When a neutral Al-on-In antisite (Al(In)) in CuAu-ordered InAlAs₂ (pure-element reservoirs, 32-atom supercell) is calculated with DFT-PBEsol, the ΔE_f is -0.47 eV.
We ran MACE-MPA-0+D3(BJ) (machine-learned potential) on a neutral S vacancy (site 3 of 3) in As2S3 in C2/m (30-atom cell, As-rich) and found that its ΔE_f is 0.70 eV.
We ran MACE-MPA-0 (machine-learned potential) on a neutral O interstitial in K2PtC2 in P-3m1 (30-atom cell, from the pure elements) and found that its ΔE_f is -1.28 eV.
We ran MACE-MPA-0 (machine-learned potential) on a neutral Ge interstitial (Geᵢ) in triclinic Ge₃Si in No. 2 (Ge-rich limit, 32-atom supercell) and found that its ΔE_f is 2.84 eV.
When a neutral Ta-on-Lu antisite (Ta(Lu)) (site 1 of 2) in monoclinic Lu₂TaNbO₈ in No. 3 (pure-element reservoirs, 24-atom supercell) is calculated with MACE-MPA-0+D3(BJ) (machine-learned potential), the ΔE_f is 4.62 eV.
We ran DFT (LDA) on a neutral Ge monovacancy (V(Ge)) in rhombohedral GeSi₃ in No. 166 (Si-rich limit, 32-atom supercell) and found that its ΔE_f is 3.57 eV.
We ran DFT-r2SCAN on a neutral Cd monovacancy (V(Cd)) in trigonal CdHgTe₂ in No. 156 (pure-element reservoirs, 36-atom supercell) and found that its ΔE_f is 2.51 eV.
When a neutral Hf-on-Zr antisite (Hf(Zr)) in tetragonal HfZrN₂ in No. 129 (pure-element reservoirs, 32-atom supercell) is calculated with MACE-MPA-0 (machine-learned potential), the ΔE_f is -0.18 eV.
We ran AM05 on a neutral O vacancy in RuO2 in P42/mnm (24-atom cell, Ru-rich) (remark: doubtful: it includes the strain energy of another functional's geometry) and found that its ΔE_f is 2.24 eV.
When a neutral Si vacancy in ZrTaSi2 in R-3m (28-atom cell, from the pure elements) is calculated with PET-OMAD-S (machine-learned potential), the ΔE_f is 2.15 eV.
When a neutral Zn vacancy in rock-salt ZnO in Fm-3m (32-atom cell, Zn-rich) is calculated with DFT-PBE, the ΔE_f is 3.64 eV.
We ran PBEsol+D3(BJ) on a neutral As monovacancy (V(As)) (site 2 of 2) in tetragonal Al₄PSbAs₂ in No. 82 (pure-element reservoirs, 32-atom supercell) (remark: doubtful: it includes the strain energy of another functional's geometry) and found that its ΔE_f is 3.88 eV.
We ran SevenNet-l3i5 (machine-learned potential) on a neutral As-on-P antisite (As(P)) in cubic Ga₄As₃P in No. 215 (pure-element reservoirs, 32-atom supercell) and found that its ΔE_f is 0.14 eV.
When a neutral Zr monovacancy (V(Zr)) in baddeleyite (zirconium oxide) (Zr-rich limit, 24-atom supercell) is calculated with DFT-PBEsol (remark: doubtful: it includes the strain energy of another functional's geometry), the ΔE_f is 16.51 eV.
When a neutral N monovacancy (V(N)) in orthorhombic TaWCN in No. 25 (pure-element reservoirs, 32-atom supercell) is calculated with DFT-r2SCAN (remark: doubtful: it includes the strain energy of another functional's geometry), the ΔE_f is 4.47 eV.
We ran SevenNet-0 (machine-learned potential) on a neutral Sb-on-In antisite (Sb(In)) in indium(III) antimonide-I (In-rich limit, 32-atom supercell) and found that its ΔE_f is 0.84 eV.